Calculated properties

[HSE06] K3Zn7TlSn6Sb10 (R3c): ΔHf = -0.19 eV atom⁻¹
[r²SCAN+U] orthorhombic Cu2CaO2 (Pnma, #62): ΔHf = -1.64 eV atom⁻¹
[PBEsol] cubic YO (yttrium monoxide) (Fm-3m, #225): ΔHf = -2.94 eV atom⁻¹
[r2SCAN] Ba2PbBiO6 (C2/m): ΔHf = -1.96 eV atom⁻¹
[r2SCAN] half-Heusler CoZrSb (F-43m, #216): ΔHf = -0.77 eV atom⁻¹
[r2SCAN] CaOs3PdSb12 (R-3): ΔHf = -0.27 eV atom⁻¹
[r²SCAN+U] trigonal CrBe2CuO4 (P-3m1, #164): ΔHf = -2.37 eV atom⁻¹
[r2SCAN] Fe2Cu (I4/mmm): ΔHf = 0.17 eV atom⁻¹